Computed values

| Compound | Space group | System | Theory | Remark | Result |
|---|---|---|---|---|---|
| Fe2Pt2Ni3 | Cmmm | - | PBEsol | - | calculated band gap 0.00 eV |
| tetragonal V4HfC4P | I4/mmm | - | r2SCAN | - | atomic volume 11.1 Å3/atom |
| tetragonal Co2SmP2 | I4/mmm | +0.8% uniaxial strain along [001] | PBEsol | - | a-axis length 3.795 Å; lattice constant c 9.700 Å; mass per unit volume 7.848 g cm⁻³; avg. NN distance rNN 2.367 Å; shortest Sm nearest-neighbour distance 2.974 Å; d_max from Sm to its first coordination shell 3.079 Å |
| monoclinic Ga4As3F3 | Cm | - | GLLB-SC | doubtful: the cells may differ in a second way, such as a distortion that only some of them made, so their differences needn't come from the stated change | hole conductivity effective mass (directional harmonic mean) 0.188 mₑ |
| trigonal ordered Ga0.875Al0.125Te0.125Se0.875 | P3m1 | -0.5% uniaxial strain along [1-100] | HSE06+D3 | - | calculated band gap 1.50 eV |
| tetragonal In4Pt3IrSr2 | P-4m2 | at 1.5 GPa | r2SCAN+D3(BJ)+SOC | - | atomic volume 22.2 Å3/atom |
| rhombohedral ordered Ga0.375Al0.625P0.125As0.875 | R3m | at 3 GPa | HSE06 | - | calculated minimum direct band gap 2.295 eV |
| trigonal InCuCo3Sb | P3m1 | - | AM05 | - | density of states within about 0.2 eV of the Fermi energy 0.790 states/eV per atom; spin polarization around the Fermi energy 17.72 %; max. atomic spin moment ms 0.347 μB |